Simulation summary

Compound, Symmetry, System, Theory, Remark, Result
hydroxylated m-HfO₂(1̄11) with terminal and bridging OH coverages of 2.3 and 2.3 nm⁻², -, "Hf atom (in HfI2; bonded to 2 I, and to 3 O of the surface) of the adsorbed product of the step O-H* + O-HfI3* → (O)2HfI2* + HI (earlier: HfI4 binds at O-H and loses I as HI), adsorbate coverage of 0.76 per nm²", PBEsol ΔSCF on r2SCAN+rVV10 geometries, "its lab check passed, but had no case like this; its calibration, in a metal, may not carry over; the product may have lower forms; less sure for a transition metal in a compound", "Hf 4f7/2 BE (vs. E_vac of the adsorbate-free surface, one-point calibration to experiment) 20.74 eV"
TaC (tantalum(IV) carbide), Fm3̄m, "Ti diffusion by exchange with a vacancy, on the Ta sublattice, in a pair with one Ta vacancy", r2SCAN meta-GGA, -, Bader charge of Ti in the lowest-energy configuration 1.76 e; μ(Ti) in the lowest-energy state 0.0 μB; relaxation volume Ω_rel of the lowest-energy state -4.0 Å3; d_min(Ti-C) in the lowest-energy configuration 2.17 Å
Al₂O₃ (amorphous), -, "reaction Al-O + H2O → Al-OH + H-O of one molecule with one Al-O bond, one scissile bond of 1.83 Å chosen for a low-energy transition state and product, 5 O around the attacked Al, 3 Al around the leaving O at 118° and 148° to the scissile bond", PBE0-D3(BJ) on r2SCAN+rVV10 geometries, "barely checked against measurements; a learned potential made the glass; other bonds change too; probably about 0.2 eV too low, to judge by coupled cluster on molecules; the search is unsure in glasses with a metal", activation energy relative to the molecule's lowest-energy state next to the bond 0.11 eV
isolated system of one neutral phosphorus atom and one neutral thallium atom, -, "lowest state found, E(AB) − E(A) − E(B)", scalar-relativistic Hartree-Fock, "not checked against measurements; lacks spin-orbit coupling, which matters here", interaction energy at a separation of 1 Å 143.3 eV; interaction energy at a separation of 1.1 Å 92.50 eV; interaction energy at a separation of 1.2 Å 60.96 eV; interaction energy at a separation of 1.3 Å 40.75 eV; interaction energy at a separation of 1.4 Å 27.42 eV; interaction energy at a separation of 1.5 Å 18.51 eV
polar orthorhombic (Pca21) Hf₀.₅Zr₀.₅O₂ with Al on 6.25% of the cation sites and compensating vacancies on 1.56% of the O sites, -, "film constrained in plane to the (111) net of the polar phase, biaxially strained by +2%, own lowest-energy orientation, alloy modeled by one Hf₁₅Zr₁₅Al₂O₆₃ SQS", r2SCAN meta-GGA, not checked against measurements, ΔE relative to the polar Pca2_1 film 0.0 meV per formula unit
AlN(0001) with θ(NH₂) = 0.75 and θ(NH₃) = 0.25 per top-layer Al atom, -, "reaction N-H* + RuCpEt(CO)2 → N-Ru(C5H5)(CO)2* + C2H6 (RuCpEt(CO)2 = dicarbonyl(cyclopentadienyl)(ethyl)ruthenium), supercell area 1.00 nm², p_gas = 10 Pa", transition-state theory on HSE06-D3(BJ)//r2SCAN+rVV10, r2SCAN+rVV10 missed its lab check on sticking probabilities; a lower path may exist; the polar slab has an unscreened field; with estimated vibrations, "log₁₀ of the net reaction rate per surface site (s⁻¹) at 150 °C, side reactions ignored -27.5; log₁₀ of the net reaction rate per surface site (s⁻¹) at 250 °C, side reactions ignored -22.2; log₁₀ of the net reaction rate per surface site (s⁻¹) at 350 °C, side reactions ignored -18.7; log₁₀ of the net reaction rate per surface site (s⁻¹) at 450 °C, side reactions ignored -16.0"
clean ZrN(100) surface with an adsorbed Ag_2 cluster, -, lowest-energy non-flat-lying structure, r2SCAN+rVV10, the program warned about an electronic state, "d_min(Ag-Ag) in the cluster 2.53 Å; distance to the nearest surface N atom 2.16 Å; cluster charge by Bader (QTAIM) partitioning -0.36 e; Hirshfeld-partitioned net spin moment on the supported cluster 0.0 μB; E_adh, frozen free-cluster reference (positive = bound) 1.78 eV"
single Ni atom on free-standing monolayer 1H-MoS₂ with a single Mo vacancy, -, where the atom settles on the sheet, r2SCAN+rVV10, -, atoms-in-molecules (AIM) charge on Ni 0.59 e; Hirshfeld moment on Ni 0.00 μB; N↑ − N↓ 0 μB; minimum Ni–S distance 2.20 Å; minimum Ni–Mo distance 2.78 Å
gas-phase reaction Si(CH3)2(N(CH3)2)2 + Si(O)(OSiH3)3 → Si(CH2)(CH3)(N(CH3)2)2 + Si(OH)(OSiH3)3, -, "second reactant: a molecular model of a non-bridging oxygen, which is an Si-O radical; surface modeled: silica", ωB97M-V//ωB97X-D3(BJ), not checked against measurements, "Δ‡H at 298 K (doublet PES, referenced to separated reactants) -25.4 kJ/mol"
the gas-phase silylation MoH2Cp2 + Si2H6 → MoH(SiH3)Cp2 + SiH4, -, -, ωB97X-D3(BJ), -, S(products) − S(reactants) at 298 K and 1 bar -21.5 J/(mol K); ΔZPE of reaction 1.6 kJ/mol
surface reaction cyclo[C(C(CH₂)₂)CH(O)CHC(CH₂)CHCH](a) → cyclo[C(C(CH₂)₂)CH(O)CHC(CH)CHCH](a) + H(a) on the Ru(0001) facet, -, -, harmonic transition-state theory on rev-vdW-DF2, this method missed its lab check on barriers, "log10 of the forward rate constant in s⁻¹ at 200 °C 3.9; log10 of the forward rate constant in s⁻¹ at 300 °C 5.5; log10 of the forward rate constant in s⁻¹ at 400 °C 6.7; log10 of the reverse rate constant in s⁻¹ at 300 °C, per site at unit coverages 7.8"
"SiH2Cl2 adsorbed on Si(100)-(2×1), with one OH and one H on each dimer, and every OH on the same side of the row", -, "coverage 0.85 per nm², intact", HSE06-D3//r2SCAN+rVV10, not checked against measurements, binding energy to the surface (negative if bound) -0.56 eV